K₃PuNb₂O₉ (#164) / r2SCAN+U / mean atomic volume: 14 Å^3/atom
CsAlGeSe$_{3}$ (Cmcm) / r2SCAN+rVV10 / mean atomic volume: 29 Å^3/atom